First-principles data

LAK on r²SCAN geometries gives an In atom (bonded to 4 O and 1 H; to 5 O without the defect; 1.95 Å from the defect) at interstitial H (charge -1; as H on metal; nearest metals Ga at 1.8 Å, In at 2.0 Å, In at 2.7 Å, Ga at 3.2 Å and In at 3.4 Å) in a-In-Ga-O (cation ratio In:Ga = 1:2) (remark: such values missed their lab check, which had only other elements; a learned potential made the glass; usually not the lowest form at this charge) a ¹¹⁵In C_Q of 138 MHz.

harmonic transition-state theory on optB88-vdW//rev-vdW-DF2 predicts that the reaction MoHCp(CO)3* → MoH(cyclo[CCHCHCHCH])(CO)3* + H* on Mo(110) (remark: the same calculation in rev-vdW-DF2 missed its lab check on barriers; an adsorbate's ring lies on the surface, and has nearly left its metal; a much lower path may exist; it probably has a faster way to split) has a log10(k<sub>rev</sub>/s⁻¹) at 300 °C, per site at unit coverages of -2.8.

rev-vdW-DF2 gives the band of the O-H stretch of hydrogen-bonded OH bonded to two Al (one mode per cell) at the reacting site after the step Ru(dmbd)(CO)3 → Ru(dmbd)(CO)2* + CO (dmbd = 2,3-dimethylbutadiene) on hydroxylated α-Al<sub>2</sub>O<sub>3</sub>(0001) (15.3 bridging OH/nm²) (1.4 nm² cell) (remark: not checked against measurements; the product may have lower forms) an out-of-plane IR intensity per cell of 68 km/mol.

hybrid DFT (HSE06) gives the point defect In<sub>Zr</sub> in m-zirconium oxide (charge 0, spin 1/2, about C1 symmetry, nucleus: O with 2 Zr at 2.04 to 2.11 Å and 1 In at 2.10 Å, 2.72 Å from the atom with the most spin) (remark: a lower, rearranged state exists) a ¹⁷O A-tensor eigenvalue of smallest magnitude of -0.81 MHz, a ¹⁷O A-tensor eigenvalue of intermediate magnitude of -0.89 MHz, a largest-magnitude principal value of the ¹⁷O hyperfine tensor of -16.5 MHz and an A<sub>iso</sub>^core(¹⁷O) of 4.28 MHz.

DFT (PBEsol) predicts that the band of the O-H stretch of hydrogen-bonded OH bonded to two Hf (the lower in wavenumber of 2 such; one mode per cell) at the reacting site after the step O-H* + O-HfCl3* → (O)2HfCl2* + HCl (earlier: HfCl4 binds at O-H and loses Cl as HCl) on amorphous HfO2 with 6.7 OH per nm² (1.2 nm² cell) (remark: such values missed their lab check in r2SCAN+rVV10; one small patch, and a learned potential made the glass; the product may have lower forms) has an ω<sub>harm</sub> of 3389 1/cm.

r²SCAN ΔSCF on r²SCAN+rVV10 geometries gives a C atom (bonded to 3 H and C) of intact adsorbed acetic acid on bare Pd(111) (coverage 0.95 per nm²) (remark: not checked against measurements) an initial-state contribution to the C 1s core-level shift relative to C bonded to 3 H and C in gas-phase AcOH (work function of the adsorbate-free surface added) of 1.03 eV.

r²SCAN+rVV10 gives single Sc atom on freestanding 1T-HfS<sub>2</sub> monolayer with one S vacancy in the top S layer (where it lands from above) (remark: the spin state depends on the k-mesh) a Hirshfeld spin population of Sc, N↑ − N↓ of 0.51 μB and a total magnetization of 1 μB.

rev-vdW-DF2 gives the band of the C-C stretch of CH bonded to two C (mixed with the bend of CH bonded to Al and two C; bend of CH bonded to two C and Ru; the 4th highest in wavenumber of 4 such; one mode per cell) at the reacting site after the step RuCp2 → Ru(C5H5)* + C5H5* on clean (111) surface of aluminum (1.1 nm² cell) (remark: such values missed their lab check in r2SCAN+rVV10; the product may have lower forms) an ω<sub>harm</sub> of 996 1/cm.

harmonic transition-state theory on rev-vdW-DF2 predicts that the reaction AlCpI2* → AlI2* + (Cp)* on Al-terminated NiAl(100) (remark: this method missed its lab check on barriers) has a log10 of the reactive sticking coefficient at 300 °C of 0.0.

LAK on r²SCAN geometries predicts that an O atom (neighbours Zn at 1.90 Å (which has 3 O), Zn at 1.94 Å (4 O), Zn at 1.98 Å (4 O), Zn at 2.03 Å (4 O); 3.02 Å from the defect) at an O vacancy (charge 0; the missing O was bonded to 1 In and 3 Zn; nearest metals In at 2.1 Å, Zn at 2.2 Å, Zn at 2.5 Å, Zn at 2.7 Å and Zn at 3.1 Å) in a-In-Zn-O (cation ratio In:Zn = 1:5) (remark: such values missed their lab check; a learned potential made the glass; it may ionize in a larger cell) has a C_Q(¹⁷O) of 3.18 MHz and an EFG tensor asymmetry of 0.51.

DFT (r2SCAN) predicts that the B<sub>Ge</sub>-Si<sub>Ge</sub> associate in diamond-cubic germanium in Fd-3m (at the measured lattice, charge -1, C3v symmetry, local vibrational mode: the 4th highest of 4) has a fractional contribution of the defect's silicon atom to the kinetic energy of the mode of 0.56, a fractional contribution of the defect's boron atom to the kinetic energy of the mode of 0.10, a largest single-atom fractional contribution to the mode kinetic energy among the 3 Ge neighbors 2.45 Å away from the Si of the defect of 0.06, a 2nd largest fractional contribution to the mode kinetic energy among the 3 Ge neighbours 2.45 Å away from the Si of the defect of 0.06, a fraction of the mode's kinetic energy on a Ge atom 2.45 Å from the defect's Si atom (3rd largest fraction among 3 such atoms) of 0.06 and a largest single-atom fractional contribution to the mode kinetic energy among the 3 Ge neighbors 2.17 Å away from the B of the defect of 0.03.

rev-vdW-DF2 predicts that an ordered monolayer of the thiol C12H26S (R-SH → RS* + ½ H2, R = dodecyl) on bare CoSi2(111), ending in a Si-Co-Si trilayer (4.1 molecules per nm², 2 per cell) (remark: this kind of calculation missed its lab check) has a SAM thickness (uncoated surface's top atom to molecules' top atom, H atoms excluded) of 12.5 angstrom.

HSE06 on r²SCAN geometries predicts that an O atom (bonded to 3 Ga; 3.63 Å from the defect) at an O vacancy with one H 2.3 Å away (charge -1; as H on metal; the missing O was bonded to 3 Ga; the metals nearest to the vacant site are Ga at 1.0 Å, Ga at 1.7 Å, Ga at 3.0 Å, Ga at 3.5 Å and Ga at 3.6 Å) in non-crystalline Ga<sub>2</sub>O<sub>3</sub> (remark: such values missed their lab check; a learned potential made the glass; metals trap two of the electrons; includes a lasting rearrangement of the glass) has a C_Q(¹⁷O) of 6.25 MHz.

PBEsol on HSE06 geometries predicts that the W<sub>In</sub>-F<sub>i</sub> associate in indium gallium zinc oxide in P2/m (Ga and Zn ordered in rows, charge +1, spin 1/2, on the In site with 6 O at a mean 2.19 Å, about Cs symmetry, nucleus: Zn with 4 O at 1.96 to 2.05 Å, 3.52 Å from the atom with the most spin, mean of 2 alike) (remark: sensitive to the k-mesh) has an eQV_zz/h (⁶⁷Zn) of 10.5 MHz and a net spin within the atom's Voronoi cell of 0.001 electrons.

harmonic transition-state theory on rev-vdW-DF2 predicts that the dissociation of adsorbed N<sub>2</sub>O into adsorbed NO and N on Ir(111) with 1.9 preadsorbed Cp ligands per nm² (1.61 nm² cell) (remark: this method missed its lab check on clean surfaces' barriers; the layer rearranges into a lower form than its reference; the layer has a lower arrangement that the search missed; the barrier may be too high, as the path starts above the reactants' lowest state; counts from the reactant's rearranged layer; the top may be too high, as its layer is in a higher form than the reactant's) has a log10 k<sub>f</sub>(200 °C) in s⁻¹ of 6.0, a log10 k<sub>f</sub>(300 °C) in s⁻¹ of 7.3 and a log10 k<sub>f</sub>(400 °C) in s⁻¹ of 8.2.

PBEsol on r²SCAN+rVV10 geometries gives a shorted capacitor of polar (Pca21) Hf0.5Zr0.5O2 (001) between Ti-ended TiN(111) electrodes (8 cation planes thick, ordered alloy, rock-salt TiN strained to fit the film, abrupt single-domain model, polarization counted from cubic fluorite, with Nb in place of the metal of the electrode's first plane at its top interface, polarized toward the top interface) (remark: not checked against measurements; the reference film became distorted at an interface) a top-interface electron Schottky barrier shift with respect to the unmodified interface of 1.28 eV.

r²SCAN molecular dynamics gives one impact of a neutral 50 eV Ar atom on (2×1)-reconstructed silicon (100) surface with one hydrogen atom bonded to each dimer atom (incident at 75° from the normal, on a line that passes 1.61 Å from H 1.4 Å above the top and 0.75 Å from H 1.4 Å above the top, slab at 0 K, depths below the host's highest atom, negative above it) (remark: one trajectory, not a mean) a kinetic energy (KE) of the substrate atoms at a simulation time of 25.9 fs of 0.00 eV, a kinetic energy (KE) of the substrate atoms at a simulation time of 30.1 fs of 0.00 eV, a kinetic energy (KE) of the substrate atoms at a simulation time of 64.7 fs of 3.24 eV, a kinetic energy (KE) of the substrate atoms at a simulation time of 91.2 fs of 4.58 eV, a kinetic energy (KE) of the substrate atoms at a simulation time of 96.9 fs of 5.48 eV and a kinetic energy (KE) of the substrate atoms at a simulation time of 137.1 fs of 3.45 eV.

LC-ωPBE-D3(BJ)/SMD//B3LYP-D4 gives the reaction of the F⁻ anion with Si(OSiH<sub>3</sub>)(OH)<sub>2</sub>–OSiH<sub>3</sub> (model compound for SiO<sub>2</sub>) that cleaves the Si–O linkage in water (6 further explicit waters, etchant at 1 mol/L, associative path) (remark: this method missed its lab check) a free energy of the pre-reaction complex with respect to the isolated reactants at 25 °C of 8.0 kJ/mol, a ΔG of TS1 for Si-F bond formation at 25 °C with respect to the separate reactants of 34.2 kJ/mol, a ΔG<sub>IM</sub> relative to the sum of the isolated reactants (adduct intermediate, T = 25 °C) of 22.9 kJ/mol, a Gibbs free energy change ΔG on going from the separated reactants to the second TS (Si–O scission) at 25 °C of 68.0 kJ/mol and a free energy of the product complex with respect to the isolated reactants at 25 °C of 25.0 kJ/mol.

hybrid DFT (HSE06) predicts that N on O's site with added H near the interface of amorphous SiO<sub>2</sub> on amorphous InGaZnO<sub>4</sub> (model 2) (3.5 Å into the amorphous InGaZnO4 from interface 2) (remark: one site in one model; the passivant doesn't stay bonded at the defect; its depth differs with its charge) has a net spin moment of the cell at charge +4 of 2 μB and a Hirshfeld spin population of the most spin-polarized atom, N, charge state +4 of 0.92 μB.

HSE06 ΔSCF gives a C atom (bonded to 1 P at 1.80 Å and 3 Si at 1.90 to 1.94 Å; bonded to the added P; 1.3 Å into the 4H-SiC from the interface at the Si face (0001) of 4H-SiC) at a C dangling bond (backed by three C, a C on a Si site of the top layer) with P in place of the C (charge +1; spin moment 1 μB; 0.8 Å into the 4H-SiC from the interface at the Si face (0001) of 4H-SiC) in a stack of 4H-SiC/SiO<sub>2</sub> heterostructure formed on the polar faces (model no. 4) (remark: atoms' shifts narrowly missed their lab check; one small model of the interface; the mean of any spin-split line) a C 1s core-level shift relative to the mean binding energy inside defect-free 4H-SiC of 1.36 eV.

r²SCAN ΔSCF gives the point defect Mo<sub>Ga</sub> in zinc-blende gallium monoarsenide (charge -1, atom: As with 1 Mo at 2.44 Å and 3 Ga at 2.45 Å, 2.4 Å from the defect) (remark: such values missed their lab check; one k-point can split like atoms by about 0.3 eV) a binding-energy shift of the As 3d photoemission peak from its position in the defect-free material of -0.59 eV, an As 3d BE shift due to initial-state effects, relative to the perfect lattice of -0.55 eV and a screening contribution to the As 3d binding-energy shift with respect to the pristine crystal of -0.04 eV.

DFT (r2SCAN) gives Ga on Al's site in TiAlN2 in I41/amd (an ordered alloy) a q<sub>Bader</sub>(Ga) of 1.77 e, a local magnetic moment on Ga of 0 μB, a trace of the relaxation volume tensor of 2.4 Å³ and a d<sub>min</sub>(Ga-N) of 2.01 angstrom.

DFT (r2SCAN) gives an N vacancy near the interface of Si3N4 on Si(111) (3.2 Å into the amorphous Si3N4 from interface 1, at a site bonded to 3 Si) (remark: one site in one model; the same calculation in HSE06 missed its lab check) an effective U for charge state 0 of 0.62 eV.

B3LYP-D4/C-PCM predicts that Ga-O bond cleavage by HF in aqueous solution in Ga(OH)<sub>2</sub>(H<sub>2</sub>O)-OZn(OH)(H<sub>2</sub>O)<sub>2</sub> (a cluster model for In, Ga, Zn or Sn oxides such as IGZO or ITO) (3 further explicit waters, etchant at 1 mol/L, a path on which the metal first binds the new group) (remark: this method missed its lab check; the metal has fewer neighbors than in many solids, so may react far more easily than its film; the metal may hold too few waters; ωB97M-V's barriers on metals are below measured ones; forms with a further bridge, which can be much lower, were left out) has an increase in Gibbs energy at 25 °C across the pair of points setting the barrier in ωB97M-V of 42.1 kJ/mol.

DFT (r2SCAN) predicts that a free-standing 0.61 nm diameter [10-10] nanowire of Ni2Al3 in P-3m1 (15 atoms per repeat, as Al9Ni6, 300 K, current along the wire) (remark: not checked against measurements) has a ballistic conductance G<sub>b</sub> of 2.05 G₀, a Sharvin conductance per unit area of 0.545 ×10¹⁵ S/m², a Sharvin conductance per unit area relative to the bulk value of 0.947 and a conductivity ratio σ/σ<sub>bulk</sub> assuming equal, constant relaxation times of 0.767.

RPBE//rev-vdW-DF2 gives the reaction Cu(P(CH3)3)(Cp)* → Cu(P(CH3)3)* + (Cp)* on Al-terminated θ-CuAl2(001) precovered with 2.7 CH3CH(CH2)CH3 per nm² (1.83 nm² cell) (remark: the saddle has no imaginary mode on a rigid slab; the surface itself rearranges; the layer rearranges into a higher form than its reference, and a lower one may exist; the search may have missed a lower arrangement of the layer) a transition-state level on the energy profile, with the gas-phase reactant as zero of 1.18 eV and an E<sub>TS</sub>(covered) − E<sub>TS</sub>(clean), both relative to the gas phase of 1.64 eV.

DFT (r2SCAN) gives the F<sub>i</sub>-V<sub>Cu</sub> associate in AlCu in C2/m (vacancy on the 4i Cu site whose nearest neighbor is Al at 2.38 Å, cell with β = 125°) (remark: not checked against measurements; a lower pair with a displaced host atom isn't counted) a formation energy relative to the most stable F site in the extreme Cu-rich limit, where a native defect has zero formation energy of 0.00 eV, a formation energy relative to the most stable F site in the extreme Al-rich limit, where a native defect has zero formation energy of 0.00 eV and a formation energy relative to the most stable F site, at the midpoint of the chemical potential range of 0.00 eV.

r²SCAN+rVV10 predicts that the reaction OH* + EtOH → OEt* + H2O (surface group's replacement) on α-cristobalite SiO2(101) with 4.9 single silanols per nm² (1.63 nm² cell) (remark: not checked against measurements) has a barrier height ΔE‡ referenced to the adsorbed reactant state of 1.46 eV, a ΔE‡ relative to separated reactants of 0.58 eV and an E(TS) − E(adsorbed products) of 1.41 eV.

optB88-vdW//rev-vdW-DF2 gives Ru(C2H5)F4 adsorbed on Al/Ru-terminated RuAl(110) (remark: the same calculation in rev-vdW-DF2 missed its lab check; some starts fell apart, so it may be short-lived) a ΔE<sub>f</sub> [Ru(s), CH<sub>4</sub>(g), HF(g), H<sub>2</sub>(g) reference] of -0.59 eV.

r²SCAN on HSE06 geometries predicts that the Y<sub>La</sub>-H<sub>i</sub> associate in hexagonal lanthanum(III) oxide in P-3m1 (charge 0, spin 1/2, about Cs symmetry, nucleus: O with 4 La at 2.35 to 2.43 Å and 1 H at 2.48 Å, 2.48 Å from the atom with the most spin) (remark: this charge is never the stable one; in a test radical the isotropic part was over 25% off the all-electron value) has an isotropic ¹⁷O HFCC of -13.1 MHz and an anisotropic ¹⁷O hyperfine coupling constant b (A∥ = a + 2b) of -9.69 MHz.

LDA on r²SCAN+rVV10 geometries predicts that a shorted capacitor of wurtzite ZnO (0001) between N-ended VN(111) electrodes (8 cation planes thick, rock-salt VN strained to fit the film, abrupt single-domain model) (remark: the same calculation in r2SCAN+rVV10 missed its lab check; an electrode reconstructed; a band edge is near the Fermi level in r2SCAN+rVV10, so carriers may spill into the film; includes any change in the interface's bonding) has an electron barrier change ΔΦ<sub>n</sub> upon polarization switching (away from the electrode minus toward it) of 0.70 eV.

ωB97M-V/SMD//B3LYP-D4 gives the third transition state in the aqueous cleavage of the Sn-N bond of SnF3-NHSn(OH)3 (a cluster model of the oxidised surface of a nitride of Sn) by H2O2 (keeping its O-O bond) (3 further explicit waters, etchant at 1 mol/L, a path on which the metal first binds the new group; at this point: Sn-N breaks) a WBI(Sn–N_leaving) of 0.07, an IAO-derived charge of the tin center of 2.06 e and an intrinsic atomic orbital (IAO) charge of the departing nitrogen of -0.98 e.